With PBEsol, we obtain for MnFe₃Ni₁₂ (P4/mmm, No. 123) (under biaxial strain of -0.8% in the (001) plane) an a-axis lattice constant of 3.468 Å, a cell parameter along the c axis of 14.10 Å, a volumetric mass density of 9.081 g cm⁻³, an average nearest-neighbor distance of 2.451 Å, a minimum first-shell coordination distance d_min of Ni of 2.450 Å and a distance from Ni to its farthest first-shell neighbor of 2.497 Å.
With r²SCAN, we obtain for CdHg₂Zn₂S₅ (Imm2, No. 44) (under biaxial strain of -1.5% in the (010) plane) an orientationally averaged effective hole mass (harmonic average) of 0.336 m₀, a strain energy Es of 3.354 meV atom⁻¹ and a mean in-plane stress σ∥ (positive = tensile) of -1.470 GPa.
Calculations on ZrCoNiSi2 (I-4m2) with PET-OMat-S (machine-learned potential) yield a lowest Γ-point phonon frequency excluding acoustic modes (imaginary reported as negative) of 159.5 cm^-1.
With LDA, we obtain for h-boron nitride (P6₃/mmc, No. 194) (uniaxial strain ∥ [11̄00]: -1%) (remark: doubtful) an orientationally averaged effective hole mass (harmonic average) of 0.900 m₀.
With HSE06, we obtain for Pb₂MnHgO₄ (P4/mmm, No. 123) (P = 5 GPa) a net spin moment of 0.00 μB per atom.
With LDA, we obtain for Sc₅In₂N₇ (C2/m, No. 12) a calculated minimum direct band gap of 0.790 eV.
With PBE+U, we obtain for SrCr2SiO6 (Cc) a ΔEf of -2.73 eV/atom.
Calculations on HfTaAlC (P3̄m1, No. 164) (P3̄m1-type order, 17% pairs of dissimilar atoms) with PET-OMAD-S (machine-learned potential) yield a single-crystal elastic constant C44 of 116.6 GPa, an ω_max(Γ) of the simulation cell of 658.3 cm^-1, an energy relative to the P3̄m1 ordering with 0% unlike pairs of -9.003 meV atom⁻¹, a ν (Hill average) of 0.229, an isotropic aggregate VP of 5.138 km/s and a shear sound speed (polycrystalline) of 3.048 km/s.